Computed values

an α-In2Se3-type monolayer of In2Se3 at the transition state of uniform reversal with its dipole opposite to the polar form's (the polar form is taken with its fourfold metal below and sixfold above, in an applied vertical field D/ε0, positive upward, atoms held fixed) was studied in r2SCAN+rVV10 (remark: not checked against measurements), where its ΔE vs. polar phase (field of 2 V/nm) equals 0.02 meV per 5-atom cell.